Calculated properties

[HSEsol] LaYBi2 (P4/mmm): volume = 33.0 Å³ per atom
[HSE] Pt6Te5S (R32): volume = 20.8 Å³ per atom
[GGA-PBEsol] As6WO12 (R-3): volume = 14.5 Å³ per atom
[LDA] NaTaO2 (P63/mmc): volume = 10.5 Å³ per atom